Within DFT-r2SCAN, CuPtF6 [#2] (remark: the magnetic order is undecided) is found to have a magnetic moment per atom of 0.12 Bohr magnetons per atom.
Ga4As2O9 [#55] was studied in DFT-r2SCAN, where its magnetic moment per atom equals 0.00 Bohr magnetons per atom.
Within r2SCAN+U, GaCrTeO6 [#102] is found to have a magnetic moment per atom of 0.00 Bohr magnetons per atom.
Sc2SiSe [#166] was studied in DFT-r2SCAN, where its magnetic moment per atom equals 0.00 Bohr magnetons per atom.
CuInTeS [#24] was studied in DFT-r2SCAN, where its magnetic moment per atom equals 0.00 Bohr magnetons per atom.
Within DFT-r2SCAN, LiScSeS [#160] is found to have a magnetic moment per atom of 0.00 Bohr magnetons per atom.
Within r2SCAN+rVV10, NdTh2As3 [Immm] (remark: 4f moments left out) is found to have a magnetic moment per atom of 0.00 Bohr magnetons per atom.
Within DFT-r2SCAN, barium monosilicide [#63] is found to have a magnetic moment per atom of 0.00 Bohr magnetons per atom.
ZrNi3Ga2 [P6/mmm] was studied in DFT-r2SCAN, where its magnetic moment per atom equals 0.03 Bohr magnetons per atom.
cobalt niobate [#136] was studied in DFT-r2SCAN, where its magnetic moment per atom equals 0.00 Bohr magnetons per atom.
phospham [#19] was studied in DFT-HSE06, where its magnetic moment per atom equals 0.00 Bohr magnetons per atom.
Ta3WSe2S6 [#44] was studied in rev-vdW-DF2, where its magnetic moment per atom equals 0.00 Bohr magnetons per atom.